{"compound": "S-for-Ni substitution at the (111) twin boundary of MnP-structure NiSi", "system": "0.88 solute atoms per nm²", "method": "r2SCAN", "remark": "not checked against measurements", "minimum E_seg with respect to an equivalent bulk NiSi site (negative if bound) [eV]": -1.69}